| Compound | Symmetry | System | Functional | Remark | Result |
|---|---|---|---|---|---|
| an intermediate of the gas-phase ligand exchange Rh(acac)(cod) + SiH2Cl2 → RhH(cod) + SiHCl2OC(CH3)(CHC(CH3)(O)) | - | singlet, whose only reacting bonds are the old Rh-O and the new Rh-H, off the path; acac: acetylacetonate, cod: 1,5-cyclooctadiene | PW6B95-D3(BJ)//ωB97X-D3(BJ) | not checked against measurements | enthalpy change from the free reactants at 298 K -17.8 kJ mol⁻¹ |
| reaction Mo(CH2CHCH2)Cp(CO)2* → Mo(CH2CCH2)Cp(CO)2* + H* on Mo(321) precovered with 1.8 CH2CHCH2 per nm² | - | cell cross-section 1.67 nm^2 | harmonic transition-state theory on RPBE//rev-vdW-DF2 | the layer rearranges into a higher form than its reference, and a lower one may exist; an adsorbate's ring lies on the surface, and has nearly left its metal; the search may have missed a lower arrangement of the layer; may be too fast, as any rise to the separated fragments isn't counted | log₁₀ of the forward rate constant kf (s⁻¹) at 200 °C 3.7; log₁₀ of the forward rate constant kf (s⁻¹) at 300 °C 5.5; log₁₀ of the forward rate constant kf (s⁻¹) at 400 °C 6.7 |
| a shorted capacitor of polar (Pca21) Hf0.5Zr0.5O2 (111) between Ir(111) electrodes | - | 6 cation planes thick, ordered alloy, fcc Ir strained to fit the film, abrupt single-domain model, polarization counted from cubic fluorite, with 1/2 F added for each outermost cation at its top interface, polarized away from the top interface, planes counted from the interface that the polarization points away from | r2SCAN+rVV10 | not checked against measurements | average cation Bader charge in cation layer 1 2.66 e; average cation Bader charge in cation layer 2 2.67 e; average cation Bader charge in cation layer 3 2.67 e; average cation Bader charge in cation layer 4 2.67 e; average cation Bader charge in cation layer 5 2.67 e; average cation Bader charge in cation layer 6 2.55 e |
| reaction MoH2Cp2* + H* → MoH2(Cp)* + CpH* on Mo/Si-terminated tetragonal MoSi2(110) | - | - | rev-vdW-DF2 | this method puts whole depositions too far uphill | energy of reaction with all species adsorbed separately -0.67 eV |
| CuInP2S6-type monolayer of AgBiP2S6 | - | relaxed from polar initial geometry, dipole pointing upward | DFT (PBEsol) | the same calculation in r2SCAN+rVV10 missed its lab check | mobile cation height relative to the layer center, up positive 0.486 angstrom |
| MgZnO2 (Pmc21) with W on 12.5% of the Zn sites (2.6×10²¹ cm⁻³) | - | ordered alloy, periodic array of neutral dopants, at the undoped r2SCAN lattice, site symmetry m, no spin-orbit coupling | HSE06 on r2SCAN geometries | not checked against measurements; the host is distorted throughout the cell; another form is close in energy, and other methods may prefer it; the valence band edge is ill-defined | computed W d in-gap level position (majority spin, mean) relative to the valence band maximum 2.88 eV; computed majority-spin in-gap W d level, bottom relative to E_VBM 2.81 eV; computed top of the majority-spin W d level in the gap above the valence band edge 2.91 eV; fractional occupation of the majority-spin W d level within the gap 100 %; fraction on W of the majority-spin W d level in the gap 73 % |
| hexagonal lanthanum(III) oxide | P-3m1, trigonal | defect pair of a substitutional Y impurity at the La site and a substitutional Si impurity at the La site, charge +1, C1 but nearly Cs symmetry, local vibrational mode: the 2nd highest of 4 | DFT (r2SCAN) | - | fractional contribution of the defect's silicon atom to the kinetic energy of the mode 0.47; KE(O)/KE(mode) for O at 1.66 Å from defect Si (higher ratio of 2 such atoms) 0.26; mode kinetic energy fraction on O at 1.66 Å from the defect Si atom (lower value of 2 such neighbors) 0.24; vibration angle of the defect's Si atom with respect to the c-axis 83 degrees |
| clean (010) facet of β-Ga2O3 | - | reaction Ga* + iPrOH(g) → Ga(OiPr)* + H* (on O) at a top Ga atom (originally bonded to 3 O), 1.37 nm^2 surface supercell | rev-vdW-DF2//r2SCAN+rVV10 | not checked against measurements; a state may be metastable; the surface is metastable, as it has a lower form | ΔE of ligand uptake -2.90 eV |
| Si4O5N2/Si(001) | - | Si dangling bond (backed by three Si, a centre of the Pb family) with B in place of the Si near the interface, 0.9 Å deep in Si, measured from interface 1 | TASK | one site in one model; shallow levels aren't counted | thermodynamically stable charge state with the Fermi level at the Si valence band maximum 0.00 e; thermodynamically stable charge state for EF at the Si CBM -1 e |
| cubic yttrium(III) oxide | Ia-3, cubic | interstitial Fe atom, lowest-energy structure on the migration pathway | DFT (r2SCAN) | not checked against measurements | relaxation volume for q = +3, EF at the VBM 15.8 Å^3; ΔV_rel (q = +3, EF = EC) 28.8 Å^3 |
| clean (111) surface of copper | - | O atom (bonded to C and Ge, and to Cu of the surface; O-C 1.43 Å, O-Ge 1.87 Å, O-surface Cu 2.04 Å) of intact adsorbed Ge(OMe)4, coverage 1.14 × 10¹⁴ cm⁻² | PBEsol ΔSCF on r2SCAN+rVV10 geometries | not checked against measurements; at best metastable, as a reacted form is lower | core-level O 1s binding-energy shift (relative to O bonded to C and Ge in gaseous Ge(OMe)4, after adding the adsorbate-free surface's work function) -1.79 eV |
| C54 TiSi2 with Co substituted on Si sites at the (101) twin boundary | - | areal solute density 1/0.80 nm⁻², indices referred to a cell with a < b < c | RPBE | not checked against measurements | segregation energy at the most stable site, relative to a substitutional site in bulk TiSi2 (negative = favorable segregation) -0.93 eV |
| wurtzite Al0.67Sc0.33N(0001) capacitor with short-circuited Pt(111) electrodes | - | 8 cation planes thick, ordered alloy with zigzag chains of the rarer cation, fcc Pt strained to fit the film, abrupt single-domain model, with 1 N removed and 1 O added for each outermost cation at its top interface, polarized toward the top interface | PBEsol on r2SCAN+rVV10 geometries | the same calculation in HSE06 missed its lab check; a band edge is near the Fermi level in r2SCAN+rVV10, so carriers may spill into the film | n-type Schottky barrier with polarisation pointing away from the interface 1.27 eV; electron barrier Φe at the interface with positive bound polarization charge -0.22 eV; hole Schottky barrier height with polarization pointing away from the interface 1.07 eV; hole injection barrier at the electrode to which the polarization points 2.56 eV |
| rutile germanium oxide | - | defect pair of an O vacancy and a substitutional F impurity at the O site, charge 0, spin 1/2, about C2v symmetry, nucleus: O with 3 Ge at 1.85 to 1.87 Å, 1.87 Å from the atom with the most spin, mean of 2 alike | hybrid DFT (HSE06) | - | Np↑ − Np↓ in the atom's PAW sphere 0.040 electrons |
| tetragonal SrTiO3 | I4/mcm | Co on Ti's site, charge -1, spin 2, about C1 symmetry | DD-PBE0 on HSE06 geometries | the ground state is unsure; some of the distortion may be the host's own | summed spin population Σρ(Co) 3.12 electrons; summed spin population Σρ(O) 0.80 electrons; summed spin population Σρ(Sr) -0.01 electrons; summed spin population Σρ(Ti) 0.09 electrons |
| amorphous In-Zn oxide (In:Zn = 1:3) | - | In atom (bonded to 6 O; to 5 O without the defect; 3.05 Å from the defect) at an O vacancy with one H 3.4 Å away (charge -1; as H on metal; the missing O was bonded to 3 In and 1 Zn; the metals nearest to the vacant site are In at 1.7 Å, Zn at 2.0 Å, Zn at 2.2 Å, Zn at 2.7 Å and Zn at 3.0 Å) | HSE06 on r2SCAN geometries | such values missed their lab check, which had only other elements; a learned potential made the glass; it may ionize in a larger cell; metals trap two of the electrons, and in HSE06 such forms are almost never as stable as charge +1 | ¹¹⁵In NMR quadrupolar coupling parameter C_Q 283 MHz |